DFT results

crystal; symmetry; case; theory; remark; result
Pb₃Sb₂O₈; C2/m; -; DFT (LDA); -; hole conductivity effective mass (directional harmonic mean) 1.327 m_e
C₄H₁₀Se; P1; +1.5% biaxial (010) strain at constant perpendicular cell length; DFT-r2SCAN; -; hole conductivity effective mass (directional harmonic mean) 4.354 m_e
Pb₂MgZn₃S₆; Pm; in the Cd₂MgZn₃S₆ lattice; DFT-r2SCAN; -; hole conductivity effective mass (directional harmonic mean) 0.583 m_e
Ge2SeTe; Pmn21; -; DFT (LDA); -; hole conductivity effective mass (directional harmonic mean) 0.244 m_e
Na₃LuCl₆; R3̄; -; DFT (LDA); -; hole conductivity effective mass (directional harmonic mean) 1.001 m_e
Li2CdGeS4; I-42m; -; AM05; doubtful; hole conductivity effective mass (directional harmonic mean) 1.633 m_e
GaSc₂N₃; Imm2; -; DFT-r2SCAN; doubtful; hole conductivity effective mass (directional harmonic mean) 2.686 m_e
Ag₃SO₄F; P4̄3m; -; DFT-PBEsol; -; "hole conductivity effective mass (directional harmonic mean) 1.328 m_e; G_VRH 3.93 GPa; polycrystalline Young's modulus (Hill) 11.58 GPa; elastic stiffness c11 81.92 GPa; elastic stiffness c12 73.20 GPa"
CTe₂; P4₂/mnm; -; rVV10; -; hole conductivity effective mass (directional harmonic mean) 0.439 m_e
C₅H₆N₄O; P2₁; -; r2SCAN+D3(BJ)-ATM; doubtful; hole conductivity effective mass (directional harmonic mean) 7.928 m_e
Ag₂GeS₂Te; Cmc2₁; -; MS0; -; hole conductivity effective mass (directional harmonic mean) 0.224 m_e
C7H3IN4; P21; -; GLLB-SC; -; hole conductivity effective mass (directional harmonic mean) 2.279 m_e